First-principles data

Compound  Case  Method  Remark  Initial-state O 1s binding-energy shift (relative to its element's mean in the defect-free film) [eV]  Initial-state O 1s binding-energy shift (relative to the same atom without the defect) [eV]
amorphous InGaZnO4 of low density (4.75 g/cm³)  O atom (bonded to 2 In and 1 Ga; 1.91 Å from the defect) at interstitial H (charge -1; as a hydroxyl; nearest metals Ga at 2.3 Å, Zn at 2.4 Å, In at 2.6 Å, Zn at 2.9 Å and In at 3.0 Å)  r2SCAN  not checked against measurements; a learned potential made the glass; metals trap two of the electrons, and in HSE06 such forms are almost never as stable as charge +1; without the cell's charged background, about 0.2 eV higher per unit of positive charge; with the core hole its sign may differ  -0.10  -0.34